{"compound": "amorphous SiO2 with 4.1 OH per nm²", "system": "reaction O-H* + Ru(EtCp)(dmpd) → O-Ru(EtCp)* + Hdmpd (Ru(EtCp)(dmpd) = (2,4-dimethylpentadienyl)(ethylcyclopentadienyl)ruthenium) at a full inhibitor layer of (dimethylamino)trimethylsilane (bound by SiMe3(NMe2) + H* → SiC3H9* + C2H7N; 2.8 per nm²), less one molecule per cell,, 1.45 nm² cell, gas at 10 Pa", "method": "transition-state theory on rev-vdW-DF2//r2SCAN+rVV10", "remark": "not checked against measurements; one patch of a glass that a learned potential made; the slab has a lower form; with estimated vibrations", "Arrhenius activation energy of desorption of the gaseous product (250 °C) [eV]": 1.02, "log10 of the rate constant of desorption of the gaseous product in s⁻¹ (250 °C)": 9.8}